Formula & Space group & Theory & Result \\
\hline
As₂Ba₅ & C2/c & r²SCAN+rVV10 & magnetization 0.079 T; P(EF) 86 % \\
Sb₅SnY₈ & I-4 & r²SCAN+rVV10 & magnetization 0.14 T; P(EF) 51 % \\
Cr₃Cu₂S₈Ti & R-3m & DFT-r2SCAN & magnetization 0.39 T; P(EF) 75 % \\
Sc5GeBi2 & Pnma & DFT-r2SCAN & magnetization 0.11 T; P(EF) 0.0 % \\
In₂NSc₆ & Fm-3m & DFT-r2SCAN & magnetization 0.14 T; P(EF) 34 % \\
O₈P₂PuRa & C2/c & DFT-r2SCAN & magnetization 0.29 T \\
AlMo4Te4Se4 & F-43m & DFT-r2SCAN & magnetization 0.037 T \\
AlCoMnO₄ & P4₁22 & r²SCAN+U & magnetization 0.16 T \\
Cl₆PuRbSn & P312 & r²SCAN+U & magnetization 0.18 T \\
Al₂BiLa₅ & I4/mcm & DFT-r2SCAN & magnetization 0.044 T; P(EF) 45 % \\
CeINbO₄ & C2/m & DFT-r2SCAN & magnetization 0.036 T; P(EF) 93 % \\
Fe₂GeTi & P4/mmm & DFT-r2SCAN & magnetization 0.93 T; P(EF) -7 % \\
Co₃Ir & Cmmm & DFT-r2SCAN & magnetization 1.60 T; P(EF) -49 % \\
AuC₃Zr₄ & P6₃/mmc & DFT-r2SCAN & magnetization 0.049 T; P(EF) -13 % \\
Pa4NpO10 & R-3m & DFT-r2SCAN & magnetization 0.40 T; P(EF) 92 % \\
Li3Mn2PuS6 & C2/m & DFT-r2SCAN & magnetization 0.70 T; P(EF) 100 % \\